- •N≡Ga3 center near the Si<sub>3</sub>N<sub>4</sub> interface with polar GaN surfaces, 0.9 Å into the GaN from interface 2, the N face, (000-1), of GaN against Si3N4, total charge 0, reaction: N• + H2 → N-H + H: RPBE (remark: one path at one site in one model; the released atom ends up bonded, not free; no saddle lies above both ends; not checked against measurements) energy of the transition state relative to the neutral dangling bond alone and H2 in the gas 1.20 eV